| Compound | Space group | Case | Functional | Distance from rubidium to the furthest atom in its first coordination sphere [Å] | Strain along the (100) plane normal [%] |
|---|---|---|---|---|---|
| rubidium trisulfide (Rb2S3) | Cmc2_1 | under biaxial strain of -1% in the (100) plane | PBE | 3.804 | 0.706 |